* InGaZnO<sub>4</sub> (amorphous, quench rate = 270 K/ps), O atom (bonded to 3 In; 2.25 Å from the defect) at an O vacancy (charge +2; the missing O was bonded to 3 In and 1 Ga; nearest metals In at 2.0 Å, In at 2.2 Å, Ga at 2.8 Å, In at 2.8 Å and In at 3.5 Å): LAK on r²SCAN geometries (remark: such values missed their lab check; a learned potential made the glass; the structure isn't a minimum in HSE06; includes a lasting rearrangement of the glass) electric quadrupole coupling constant C_Q of the O-17 nucleus 5.21 MHz